compound, case, theory, remark, (+2/+1) charge transition level above the a-Al2O3 VBM [eV]
an O vacancy near the interface of amorphous Al2O3 on amorphous SiO2, "0.6 Å into the amorphous Al2O3 from interface 1, at a site bonded to 1 Al + 1 Si", r2SCAN, one site in one model; a metastable level in HSE06; a lower structure may be missing; the same calculation in HSE06 missed its lab check, 2.30